Computed values

## reduced-density amorphous InGaZnO4 (ρ = 5.53 g cm⁻³), O atom (bonded to 2 In, 1 Ga and 1 Zn; 3.28 Å from the defect) at interstitial H (charge -1; as a hydroxyl; nearest metals Zn at 2.4 Å, Zn at 2.6 Å, In at 2.8 Å, Zn at 3.2 Å and In at 3.3 Å)
HSE06 on r2SCAN geometries results
remark: such values missed their lab check; a learned potential made the glass; metals trap two of the electrons, and in HSE06 such forms are almost never as stable as charge +1
¹⁷O quadrupole coupling constant (C_Q): 3.91 MHz